DFT results

a (110)-oriented HfNbIn surface [I4mm] (slab thickness = 12.5 Å) was studied in DFT-HSE06, where its work function Φ equals 4.5 eV.